Calculated properties

- PbZnSe2 (P-6m2): LDA volume 28.8 Å³ per atom
- Sn₂AlNi₆ (P-62m, hexagonal): LDA volume 12.6 Å³ per atom